Simulation summary

| Crystal | System | Method | Remark | Sb 3d5/2 core ionization energy (relative to the vacuum level of the surface with no adsorbate, calibrated using one experimental peak) [eV] |
|---|---|---|---|---|
| amorphous SiO2 with 4.1 OH per nm² | Sb atom (in C2H6NSb; bonded to N, and to 2 O of the surface) of the adsorbed product of the step O-H* + O-Sb(NMe2)2* → (O)2Sb(NMe2)* + HNMe2 (earlier: Sb(NMe2)3 binds at O-H and loses NMe2 as HNMe2), coverage 0.69 per nm² | HSE06 ΔSCF on r2SCAN+rVV10 geometries | its lab check passed, but had no case like this; one small patch, and a learned potential made the glass; the surface is metastable, as it has a lower form; its calibration, in a metal, may not carry over; the product may have lower forms; less sure, as electrons probably drifted into a level that the hole pulls down | 536.11 |